Computed values

Task: estimate the DFT (LDA) result for Cs4Na2Li2Te3Se (Fmm2).
Answer: CBM effective mass 0.22 mₑ

Q: What does hybrid DFT (HSE06) give for Hg substituting for Ga (4-fold site) in La2Pd4Ga3Si (C222) (1 in 9)?
A: The substitution energy is 1.03 eV.

Task: estimate the DFT (LDA) result for the (100) AlPt₈ surface (I4/mmm) (4.1-Å-thick slab).
Answer: vacuum work function 5.28 eV

Q: What does PET-OMat-S+D3(BJ) (machine-learned potential) give for As₄Hf₄Ir₃Rh (P4̄3m)?
A: The incompressibility is 156 GPa.

Q: What does BEEF-vdW give for a neutral Ta vacancy in TiTaMo2 (P4/mmm) (32-atom cell, from the pure elements) (remark: doubtful: it includes the strain energy of another functional's geometry)?
A: The formation enthalpy is 3.48 eV.

Task: estimate the DFT (r2SCAN) result for AlAs₃Ga₄InN₃ (P3).
Answer: density of states within about 0.4 eV of the Fermi energy 0.116 states/eV per atom and ΔH_mix relative to Ga₅AlN₃As₃ (P31m) and In₅AlN₃As₃ (P31m) -81.11 meV/atom

Q: What does PET-MAD-S 1.6 (machine-learned potential) give for MgPd2Ag6 (C2/m)?
A: The V/N is 16.8 A^3/atom.

Task: estimate the SOGGA result for the (010) Bi₂ClS₄Sc surface (C2/m) (9.8-Å-thick slab).
Answer: conduction band minimum below the vacuum level 4.74 eV

Task: estimate the DFT (r2SCAN) result for Pt (I4/mmm).
Answer: density of states within about 0.2 eV of the Fermi energy 1.091 states/eV per atom and average vF 6.760 10⁵ m/s

Task: estimate the DFT (r2SCAN) result for a S_Te center (3-fold site) in Fe₃Te₄ (R3̄) (site fraction 1/16).
Answer: density of states within about 0.4 eV of the Fermi energy 0.572 states/eV per atom, spin polarization near the Fermi level 5.44 %, cell spin magnetic moment 29 μ_B and largest atomic spin magnetic moment 2.731 μ_B

Q: What does DFT-PBEsol give for the (010) AuCdKS₂ surface (P2/c) (16.0-Å-thick slab)?
A: The surface energy γ is 0.47 J/m2.

Q: What does hybrid DFT (HSE06) give for the (110) HgO₂Rb₂ surface (I4/mmm) (5.8-Å-thick slab)?
A: The conduction band minimum below the vacuum level is 1.14 eV.